First-principles data

Within DFT (PBEsol), PbSrTi2O6 (space group P4mm) (at the lattice parameters of BaSrTi2O6) (remark: without LO-TO splitting) is found to have a highest Γ-point phonon frequency of 764 cm⁻¹.
Within DFT (PBEsol), LuScTa2O8 (space group P2) (remark: without LO-TO splitting) is found to have a highest Γ-point phonon frequency of 816 cm⁻¹.